DFT results

- tetragonal InLuO$_{8}$V$_{2}$ (#119): PET-MAD-S 1.6 (machine-learned potential) (remark: doubtful: the cell and its end members may not have kept one structure) LuVO$_{4}$–InVO$_{4}$ mixing energy (I41/amd endmembers as reference) 7.995 meV per atom